Computed values

Compound	Symmetry	Case	Functional	Remark	Result	expt.
NbSr2NaS6	Fm-3m, #225	-	DFT-PBEsol	-	density of electronic states g(E) within roughly 0.2 eV on either side of the Fermi level 0.788 states/eV per atom	-
Cd4AgAuLi2	R3m, #160	-	DFT-PBEsol	-	density of electronic states g(E) within roughly 0.2 eV on either side of the Fermi level 0.278 states/eV per atom	-
TiGeSi	Fdd2, #43	-	DFT (r2SCAN)	-	density of electronic states g(E) within roughly 0.2 eV on either side of the Fermi level 0.344 states/eV per atom	-
rutile-type RuO2	-	-	DFT-PBE	-	density of electronic states g(E) within roughly 0.2 eV on either side of the Fermi level 0.556 states/eV per atom	-
In4NPAs2	P-42m	-	DFT-PBEsol	doubtful	density of electronic states g(E) within roughly 0.2 eV on either side of the Fermi level 0.077 states/eV per atom	-
SnIn2CuAu4	Pmm2, #25	at a pressure of 12 GPa	PBE+D3(BJ)	-	density of electronic states g(E) within roughly 0.2 eV on either side of the Fermi level 0.319 states/eV per atom	-
SnSi2	P-3m1, #164	-	LAK	-	density of electronic states g(E) within roughly 0.2 eV on either side of the Fermi level 0.196 states/eV per atom	-
NiFe	R-3m	-	LAK	-	density of electronic states g(E) within roughly 0.2 eV on either side of the Fermi level 0.904 states/eV per atom; average band velocity magnitude at E_F 3.729 10⁵ m/s; DOS spin polarization near E_F -72.71 %; highest spin moment of any atom 2.957 Bohr magnetons	Fe0.5Ni0.5 (alloy, Fm-3m): ordered moment = 2.54 μB (single crystal, for Fe, 300 K, disordered, neutron scattering)